First-principles data

r2SCAN gives Ga₂HfO₅ (space group Cc, #9) a ρ_calc of 7.91 g/cm^3, a decomposition energy (negative if stable) of 39 meV/atom and a cohesive energy of 5.97 eV atom⁻¹. r2SCAN predicts that Tm₂BeSi₃ (space group Fmmm, #69) has a ρ_calc of 6.97 g/cm^3, a decomposition energy (negative if stable) of 12 meV/atom and an electronic DOS g(E_F) of 0.19 per eV per atom. r2SCAN gives Sr₃GaO₂ (space group Pmmn, #59) a ρ_calc of 4.68 g/cm^3, a decomposition energy (negative if stable) of 52 meV/atom, a cohesive energy of 4.42 eV atom⁻¹ and an electronic DOS g(E_F) of 0.19 per eV per atom. rev-vdW-DF2 gives La₃CuS₅ (space group P6₃/mcm, #193) a ρ_calc of 5.34 g/cm^3 and a decomposition energy (negative if stable) of 45 meV/atom.